DFT results

Crystal; Symmetry; Case; Functional; Result
Li3SbS4; #215; (001) biaxial strain, ε = +0.5%; r²SCAN; "frequency of the lowest Γ-point optical mode (negative values denote imaginary frequencies) 125.8 cm⁻¹; average electronic part of the relative permittivity 4.159; direction-averaged n(0) 2.039"
Lu3ScB8; P6/mmm; -; GGA-PBEsol; frequency of the lowest Γ-point optical mode (negative values denote imaginary frequencies) 140.7 cm⁻¹